[hybrid DFT (HSE06)] Gd4GeO8 (Pnma), (010) surface, ending in half a plane of O over half a plane of Gd, half a plane of Gd, half a plane of O and O, from the bulk band edges: ionization energy = 5.55 eV
[r²SCAN with HSE06 band edges] C-type Y2O3, Sr dopant on an Y site, site 8a at 0 0 0 (remark: further charges may be stable): emission width at 300 K (electron capture at charge 0) = 0.63 eV